{"formula": "Ag2Li2MoO4", "sg": "No. 12", "xc": "hybrid DFT (HSE06)", "remark": "doubtful: it includes the strain energy of another functional's geometry", "enthalpy of formation [eV/atom]": -1.30}
{"formula": "Mn5C2", "sg": "No. 15", "xc": "DFT (r2SCAN)", "enthalpy of formation [eV/atom]": 0.20}
{"formula": "Mn3Fe3PdNi", "sg": "No. 63", "xc": "DFT (PBEsol)", "enthalpy of formation [eV/atom]": 0.13}
{"formula": "HfTiN2O", "sg": "I4mm", "xc": "SevenNet-0+D3(BJ) (machine-learned potential)", "enthalpy of formation [eV/atom]": -2.07}